DFT results

## free-standing Hf₀.₅Zr₀.₅O₂ slab (parent phase: polar orthorhombic Pca21, orientation: (110), cation layers: 8), bare slab in a 1×2 supercell, with c as the polar axis and Hf planes alternating with Zr planes
one-shot HSE06 on r²SCAN+rVV10 orbitals and geometries results
remark: not checked against measurements
surface energy γ (mean of both faces): 1.59 J m-2
relative energy ΔE referenced to monoclinic P21/c bulk: 523.9 meV per cation
parent-crystal ΔE vs. bulk monoclinic (P21/c): 66.7 meV per cation

## free-standing (-111) slab of monoclinic (P21/c) HfO₂ with 6 cation layers, clean surface
one-shot HSE06 on r²SCAN+rVV10 orbitals and geometries results
remark: not checked against measurements
surface energy γ (mean of both faces): 1.13 J m-2
relative energy ΔE referenced to monoclinic P21/c bulk: 256.0 meV per cation

## a free-standing (100) film of 8 cation layers cut from cubic (Fm-3m) ZrO2, bare, held to its symmetry
HSE06 on r²SCAN+rVV10 geometries results
remark: not checked against measurements; keeps its phase only while its symmetry is held
surface energy γ (mean of both faces): 2.28 J m-2
relative energy ΔE referenced to monoclinic P21/c bulk: 629.7 meV per cation
magnitude of the vacuum-level step across the film: 0.00 eV